| compound | space group | method | result |
|---|---|---|---|
| CaMgAg4 | C2/m | r²SCAN | mean net atomic charge of Ca from Bader analysis 1.36 e; mean net atomic charge of Mg from Bader analysis 1.54 e; mean net atomic charge of Ag from Bader analysis -0.73 e |
| GaTa4Te6Se2 | Imm2 | r2SCAN+rVV10 | mean net atomic charge of Ga from Bader analysis 0.66 e; mean net atomic charge of Ta from Bader analysis 1.27 e; mean net atomic charge of Te from Bader analysis -0.66 e; mean net atomic charge of Se from Bader analysis -0.88 e |
| HfPd5In4 | P4/mmm | r²SCAN | mean net atomic charge of Hf from Bader analysis 1.77 e; mean net atomic charge of Pd from Bader analysis -0.79 e; mean net atomic charge of In from Bader analysis 0.55 e |
| LiCaSbCl6 | P-31c | r2SCAN+rVV10 | mean net atomic charge of Li from Bader analysis 0.91 e; mean net atomic charge of Ca from Bader analysis 1.60 e; mean net atomic charge of Sb from Bader analysis 1.75 e; mean net atomic charge of Cl from Bader analysis -0.71 e |
| Ca2YPt4Ga3 | P-4m2 | r²SCAN | mean net atomic charge of Ca from Bader analysis 1.45 e; mean net atomic charge of Y from Bader analysis 1.64 e; mean net atomic charge of Pt from Bader analysis -1.34 e; mean net atomic charge of Ga from Bader analysis 0.27 e |
| Sc5PdIn4 | P4/mmm | r²SCAN | mean net atomic charge of Sc from Bader analysis 1.35 e; mean net atomic charge of Pd from Bader analysis -1.73 e; mean net atomic charge of In from Bader analysis -1.26 e |
| Cu2NiSe4 | P-1 | r²SCAN | mean net atomic charge of Cu from Bader analysis 0.48 e; mean net atomic charge of Ni from Bader analysis 0.55 e; mean net atomic charge of Se from Bader analysis -0.38 e |
| Fe2HfSi | Cmcm | r²SCAN | mean net atomic charge of Fe from Bader analysis -0.38 e; mean net atomic charge of Hf from Bader analysis 1.52 e; mean net atomic charge of Si from Bader analysis -0.76 e |
| CsPbMoF6 | Imma | r2SCAN+U | mean net atomic charge of Cs from Bader analysis 0.94 e; mean net atomic charge of Pb from Bader analysis 1.62 e; mean net atomic charge of Mo from Bader analysis 2.16 e; mean net atomic charge of F from Bader analysis -0.79 e |
| Sr3Ag2Ga9 | Immm | r²SCAN | mean net atomic charge of Sr from Bader analysis 1.33 e; mean net atomic charge of Ag from Bader analysis -0.40 e; mean net atomic charge of Ga from Bader analysis -0.35 e |
| Fr2YAgCl6 | Fm-3m | r2SCAN+rVV10 | mean net atomic charge of Fr from Bader analysis 0.89 e; mean net atomic charge of Ag from Bader analysis 0.65 e; mean net atomic charge of Y from Bader analysis 2.16 e; mean net atomic charge of Cl from Bader analysis -0.77 e |
| FeNiPd4 | Cmmm | r²SCAN | mean net atomic charge of Fe from Bader analysis 0.83 e; mean net atomic charge of Ni from Bader analysis 0.21 e; mean net atomic charge of Pd from Bader analysis -0.26 e |